Calculated properties

According to r2SCAN, CaCu3Ga2Ru2O12 (Pn-3) has a net magnetization of 0.15 μB per atom.
According to r2SCAN, orthorhombic BiNi5Y12 (#71) has a net magnetization of 0.03 μB per atom.
According to r2SCAN, monoclinic Al9Fe3La (#12) has a net magnetization of 0.39 μB per atom.
At the r2SCAN level, tetragonal Sc4FeCl5 (#134) shows a net magnetization of 0.00 μB per atom.
At the r2SCAN+U level, monoclinic FeTlRb2F6 (#14) shows a net magnetization of 0.00 μB per atom.
At the r2SCAN+rVV10 level, monoclinic Pu2CaI6 (#12) shows a net magnetization of 0.00 μB per atom.
According to r2SCAN, Zr5Ti5Sn6 (Amm2) has a net magnetization of 0.00 μB per atom.
According to r2SCAN, orthorhombic FeNi2S4 (#74) has a net magnetization of 0.19 μB per atom.